tetragonal BST50 (BaSrTi2O6) (I4mm, tetragonal) by r²SCAN (remark: has imaginary modes) -> electronic permittivity 5.50, refractive index 2.34, birefringence 0.104, reflectance below the gap 0.162, electronic polarisability 17.8 Å³ per formula unit, highest polar longitudinal frequency 751 cm-1 [measured: Ba0.5Sr0.5TiO3 (alloy, Pm-3m): electronic permittivity = 5.37 (298 K, square of refractive index, film deposited at 0% OMR, refractive index squared), refractive index = 1.97 (film, at 800 nm)]
rhombohedral Sn5O(PO4)6 (R-3, rhombohedral) by r²SCAN -> electronic permittivity 2.58, ionic permittivity 5.33, refractive index 1.61, birefringence 0.032, reflectance below the gap 0.054, electronic polarisability 44.2 Å³ per formula unit
hexagonal BaMnSi3O9 (P-6c2, hexagonal) by r²SCAN+U and HSE06 -> electronic permittivity 3.19, ionic permittivity 5.35, refractive index 1.78, birefringence 0.048, reflectance below the gap 0.079, electronic polarisability 18.2 Å³ per formula unit
K2FeP2S6 (P21/c) by r²SCAN and HSE06 -> electronic permittivity 4.00, ionic permittivity 4.78, refractive index 2.00, birefringence 0.333, reflectance below the gap 0.111, electronic polarisability 32.3 Å³ per formula unit
NaOsO3 (Pnma) by r²SCAN and HSE06 -> electronic permittivity 9.20, ionic permittivity 22.5, refractive index 3.03, birefringence 0.051, reflectance below the gap 0.254, electronic polarisability 9.44 Å³ per formula unit
trigonal Ca3ZnGe5O14 (P321, trigonal) by HSE06 -> electronic permittivity 3.21, refractive index 1.79, birefringence 0.003, reflectance below the gap 0.080, electronic polarisability 28.6 Å³ per formula unit
monoclinic BiNiF5 (bismuth nickel fluoride) (C2/c, monoclinic) by r²SCAN+U and HSE06 -> electronic permittivity 2.61, ionic permittivity 8.91, refractive index 1.61, birefringence 0.044, reflectance below the gap 0.055, electronic polarisability 8.87 Å³ per formula unit
orthorhombic MgCd3O4 (magnesium cadmium oxide) (Cmmm, orthorhombic) by HSE06 -> electronic permittivity 4.57, refractive index 2.14, birefringence 0.010, reflectance below the gap 0.132, electronic polarisability 12.7 Å³ per formula unit
monoclinic GdY3O6 (gadolinium yttrium oxide) (C2, monoclinic) by HSE06 -> electronic permittivity 3.56, refractive index 1.89, birefringence 0.000, reflectance below the gap 0.094, electronic polarisability 16.6 Å³ per formula unit
ZnPt3O6 (Cmmm) by r²SCAN -> electronic permittivity 10.9, ionic permittivity 4.72, refractive index 3.30, birefringence 0.714, reflectance below the gap 0.286, electronic polarisability 20.5 Å³ per formula unit
KLaP4O12 (P21) by HSE06 -> electronic permittivity 2.49, refractive index 1.58, birefringence 0.017, reflectance below the gap 0.050, electronic polarisability 20.2 Å³ per formula unit
tetragonal KCoO2 (potassium cobalt oxide) (I-42d, tetragonal) by HSE06 -> electronic permittivity 4.41, refractive index 2.10, birefringence 0.070, reflectance below the gap 0.126, electronic polarisability 7.51 Å³ per formula unit
monoclinic BaBi2F8 (barium bismuth fluoride) (C2/m, monoclinic) by r²SCAN -> electronic permittivity 3.01, ionic permittivity 25.5, refractive index 1.73, birefringence 0.045, reflectance below the gap 0.072, electronic polarisability 16.0 Å³ per formula unit
CaP2S6 (C2/c) by r²SCAN -> electronic permittivity 5.03, ionic permittivity 4.47, refractive index 2.24, birefringence 0.172, reflectance below the gap 0.147, electronic polarisability 29.4 Å³ per formula unit
LiTaO3 (Pnma) by r²SCAN (remark: has imaginary modes) -> electronic permittivity 4.56, refractive index 2.14, birefringence 0.451, reflectance below the gap 0.131, electronic polarisability 6.57 Å³ per formula unit, highest polar longitudinal frequency 897 cm-1 [measured: LiTaO3 (R3c): electronic permittivity = 4.527 (single crystal, along c, 300 K, polarized infrared reflectivity), size of the birefringence = 0.002 (stoichiometric, negative sign); LiTaO3 (trigonal, R3c): refractive index = 2.176 (at 633 nm)]
tetragonal digallium pentatelluride (Ga2Te5) (I4/m, tetragonal) by r²SCAN and r²SCAN+rVV10 -> electronic permittivity 13.1, ionic permittivity 8.82, refractive index 3.61, birefringence 0.643, reflectance below the gap 0.321, electronic polarisability 42.1 Å³ per formula unit
cubic Ba2DyBiO6 (barium dysprosium bismuth oxide) (Fm-3m, cubic) by r²SCAN (remark: has imaginary modes) -> electronic permittivity 4.37, refractive index 2.09, birefringence 0.000, reflectance below the gap 0.125, electronic polarisability 20.1 Å³ per formula unit, highest polar longitudinal frequency 672 cm-1
α-strontium phosphate by r²SCAN -> electronic permittivity 2.96, ionic permittivity 13.0, refractive index 1.72, birefringence 0.008, reflectance below the gap 0.070, electronic polarisability 15.7 Å³ per formula unit
tetragonal Cs2AgF4 (cesium silver fluoride) (I4/mmm, tetragonal) by HSE06 -> electronic permittivity 2.75, refractive index 1.66, birefringence 0.009, reflectance below the gap 0.061, electronic polarisability 12.9 Å³ per formula unit
beta-BaMo2TeO9 by r²SCAN -> electronic permittivity 4.34, ionic permittivity 16.5, refractive index 2.08, birefringence 0.132, reflectance below the gap 0.123, electronic polarisability 23.2 Å³ per formula unit [measured: size of the birefringence = 0.97 (β, monoclinic, single crystal, at 499654 nm, size of n_z - n_y (dielectric axes), n_y larger, at 0.6 THz, terahertz time-domain spectroscopy)]
C7H7ClCoN2O4 (C2/c) by r²SCAN+rVV10 and HSE06 -> electronic permittivity 2.75, ionic permittivity 2.55, refractive index 1.66, birefringence 0.205, reflectance below the gap 0.061, electronic polarisability 19.5 Å³ per formula unit
monoclinic KNiAl2(PO4)3·2H2O (C2/c, monoclinic) by HSE06 -> electronic permittivity 2.45, refractive index 1.57, birefringence 0.025, reflectance below the gap 0.049, electronic polarisability 21.2 Å³ per formula unit
3R-copper gallium oxide by HSE06 -> electronic permittivity 4.75, refractive index 2.18, birefringence 0.238, reflectance below the gap 0.138, electronic polarisability 5.78 Å³ per formula unit
La4CuO7 (C2/m) by HSE06 -> electronic permittivity 4.50, refractive index 2.12, birefringence 0.201, reflectance below the gap 0.129, electronic polarisability 23.4 Å³ per formula unit